Formula, Case, Theory, Remark, Surface stress component parallel to the 5.44 Å lattice vector (positive = tensile) [N/m], Surface stress component perpendicular to the 5.44 Å axis (positive in tension) [N/m], "Absolute off-diagonal component of the surface stress tensor, with one axis along the 5.44 Å cell edge [N/m]"
freestanding (001)-oriented brookite (Pbca) TiO2 film 6 cation layers thick, "indexed on a 9.2 × 5.4 × 5.1 Å cell, with 5 H2O taken up on each face per 50 Å² cell", r2SCAN+rVV10, not checked against measurements, 0.00, 0.13, 0.27